First-principles data

## Sn2SiO4 [P2]
r2SCAN+rVV10 results
crystal density: 5.14 g/cm^3
energy above the convex hull of competing phases: 37 meV atom⁻¹
crystal binding energy relative to isolated atoms: 5.42 eV atom⁻¹

## Ba3Mo2As4 [C2/m]
r2SCAN meta-GGA results
crystal density: 5.67 g/cm^3
energy above the convex hull of competing phases: 36 meV atom⁻¹
crystal binding energy relative to isolated atoms: 4.15 eV atom⁻¹
Fermi-level density of states: 0.50 per eV per atom

## Sr3RuSb3 [C2/m]
r2SCAN meta-GGA results
crystal density: 5.13 g/cm^3
energy above the convex hull of competing phases: 94 meV atom⁻¹
crystal binding energy relative to isolated atoms: 3.67 eV atom⁻¹
Fermi-level density of states: 0.31 per eV per atom

## MgTi2O4 [Imm2]
r2SCAN+U results
crystal density: 4.08 g/cm^3
energy above the convex hull of competing phases: 117 meV atom⁻¹
lab value: MgTi2O4 (spinel, Fd-3m): density 4.05 g/cm³ (pycnometry)

## Zn3HfO5 [Pc]
r2SCAN meta-GGA results
crystal density: 7.25 g/cm^3
energy above the convex hull of competing phases: 33 meV atom⁻¹
crystal binding energy relative to isolated atoms: 5.10 eV atom⁻¹

## MoAgAsS [P63mc]
r2SCAN+rVV10 results
crystal density: 6.94 g/cm^3
energy above the convex hull of competing phases: 78 meV atom⁻¹
crystal binding energy relative to isolated atoms: 4.23 eV atom⁻¹

## CaSn8 [P-3m1]
r2SCAN meta-GGA results
crystal density: 5.41 g/cm^3
energy above the convex hull of competing phases: 45 meV atom⁻¹
crystal binding energy relative to isolated atoms: 3.27 eV atom⁻¹
Fermi-level density of states: 0.07 per eV per atom

## ErMn3B2 [P6/mmm]
r2SCAN meta-GGA results
crystal density: 8.14 g/cm^3
energy above the convex hull of competing phases: 48 meV atom⁻¹
Fermi-level density of states: 0.54 per eV per atom

## Mn2Al9 [Amm2]
r2SCAN meta-GGA results
crystal density: 3.58 g/cm^3
energy above the convex hull of competing phases: 33 meV atom⁻¹
crystal binding energy relative to isolated atoms: 3.66 eV atom⁻¹
Fermi-level density of states: 0.32 per eV per atom

## HfRu2Te6 [Pm]
r2SCAN+rVV10 results
crystal density: 8.38 g/cm^3
crystal binding energy relative to isolated atoms: 4.39 eV atom⁻¹
Fermi-level density of states: 0.159 per eV per atom

## CdAl3Sb5 [P2_1]
r2SCAN+rVV10 results
crystal density: 4.74 g/cm^3
energy above the convex hull of competing phases: 17 meV atom⁻¹
crystal binding energy relative to isolated atoms: 3.11 eV atom⁻¹

## Sb2TeS2 [R3m]
r2SCAN+rVV10 results
crystal density: 5.38 g/cm^3
energy above the convex hull of competing phases: 44 meV atom⁻¹
crystal binding energy relative to isolated atoms: 3.06 eV atom⁻¹

## Nb2Si [I4/mcm]
r2SCAN meta-GGA results
crystal density: 7.27 g/cm^3
crystal binding energy relative to isolated atoms: 6.48 eV atom⁻¹
Fermi-level density of states: 0.596 per eV per atom

## Ag2Zn2O5 [Pna2_1]
r2SCAN+rVV10 results
crystal density: 6.86 g/cm^3
energy above the convex hull of competing phases: 76 meV atom⁻¹
crystal binding energy relative to isolated atoms: 3.42 eV atom⁻¹

## HfTi2Mn2H2 [I4/mmm]
r2SCAN meta-GGA results
crystal density: 7.31 g/cm^3
energy above the convex hull of competing phases: 92 meV atom⁻¹
crystal binding energy relative to isolated atoms: 4.07 eV atom⁻¹
Fermi-level density of states: 0.82 per eV per atom

## Rb2GeF6 [Cc]
r2SCAN meta-GGA results
crystal density: 3.49 g/cm^3
crystal binding energy relative to isolated atoms: 4.01 eV atom⁻¹

## MnNb2S4 [P-3m1]
r2SCAN+rVV10 results
crystal density: 5.07 g/cm^3
energy above the convex hull of competing phases: 111 meV atom⁻¹
crystal binding energy relative to isolated atoms: 5.40 eV atom⁻¹
Fermi-level density of states: 0.12 per eV per atom
lab value: Mn0.5NbS2 (alloy, hexagonal): density 4.71 g/cm³

## LaBiO2 [Cmcm]
r2SCAN+rVV10 results
crystal density: 7.62 g/cm^3
energy above the convex hull of competing phases: 112 meV atom⁻¹
crystal binding energy relative to isolated atoms: 5.64 eV atom⁻¹
Fermi-level density of states: 0.33 per eV per atom

## La2PdSiO6 [P2/m]
r2SCAN meta-GGA results
crystal density: 6.21 g/cm^3
energy above the convex hull of competing phases: 113 meV atom⁻¹
crystal binding energy relative to isolated atoms: 6.25 eV atom⁻¹

## Gd2TaO5 [P-1]
r2SCAN meta-GGA results
crystal density: 8.74 g/cm^3
energy above the convex hull of competing phases: 31 meV atom⁻¹
crystal binding energy relative to isolated atoms: 7.27 eV atom⁻¹

## SrWBS5 [C2/m]
r2SCAN meta-GGA results
crystal density: 4.18 g/cm^3
energy above the convex hull of competing phases: 204 meV atom⁻¹
crystal binding energy relative to isolated atoms: 4.77 eV atom⁻¹

## Zr2SnS6 [P3m1]
r2SCAN+rVV10 results
crystal density: 3.96 g/cm^3
energy above the convex hull of competing phases: 1 meV atom⁻¹
crystal binding energy relative to isolated atoms: 5.13 eV atom⁻¹

## Li2V(PO4)F2 [P2_1/m]
r2SCAN+U results
crystal density: 2.63 g/cm^3
energy above the convex hull of competing phases: 43 meV atom⁻¹

## Cm2Zr2O7 [Fd-3m]
r2SCAN meta-GGA results
crystal density: 8.61 g/cm^3
energy above the convex hull of competing phases: -5 meV atom⁻¹
crystal binding energy relative to isolated atoms: 7.19 eV atom⁻¹

## AgMoPO4F2 [P-1]
r2SCAN+rVV10 results
crystal density: 4.64 g/cm^3
energy above the convex hull of competing phases: 45 meV atom⁻¹
crystal binding energy relative to isolated atoms: 4.99 eV atom⁻¹
Fermi-level density of states: 0.07 per eV per atom

## YRuSn2 [Cmcm], treated as non-magnetic
r2SCAN meta-GGA results
crystal density: 8.20 g/cm^3
crystal binding energy relative to isolated atoms: 4.79 eV atom⁻¹
Fermi-level density of states: 0.378 per eV per atom

## ordered Hf0.25Zr0.75O2 [P-1]
r2SCAN meta-GGA results
crystal density: 6.85 g/cm^3
energy above the convex hull of competing phases: 1 meV atom⁻¹
crystal binding energy relative to isolated atoms: 7.60 eV atom⁻¹

## Mg5Ni2O8 [Immm]
r2SCAN+U results
crystal density: 4.23 g/cm^3
energy above the convex hull of competing phases: 3 meV atom⁻¹

## Pb3InSe3Br [Pm-3m]
r2SCAN+rVV10 results
crystal density: 7.48 g/cm^3
energy above the convex hull of competing phases: 155 meV atom⁻¹
crystal binding energy relative to isolated atoms: 3.24 eV atom⁻¹
Fermi-level density of states: 0.31 per eV per atom

## CaCl2F8 [I422]
r2SCAN meta-GGA results
crystal density: 2.76 g/cm^3
energy above the convex hull of competing phases: 58 meV atom⁻¹
crystal binding energy relative to isolated atoms: 2.65 eV atom⁻¹

## Be3B14 [R3m]
SCAN results
crystal density: 2.47 g/cm^3
Fermi-level density of states: 0.14 per eV per atom

## BaY2Te4 [Pnma]
r2SCAN meta-GGA results
crystal density: 5.44 g/cm^3
energy above the convex hull of competing phases: -33 meV atom⁻¹
crystal binding energy relative to isolated atoms: 4.62 eV atom⁻¹